Computed values

AgSeO3 (space group P21/m, #11) by mBJ → calculated energy band gap 1.58 eV